Calculated properties

Q: What does r2SCAN meta-GGA give for amorphous Si55Al25Zn20 oxide (remark: a learned potential made the glass)?
A: The zero-frequency dielectric constant is 6.14.

Q: What does r2SCAN meta-GGA give for melt-quenched amorphous (ZrO2)0.689(Al2O3)0.111(SiO2)0.2 (remark: a learned potential made the glass)?
A: The zero-frequency dielectric constant is 16.0.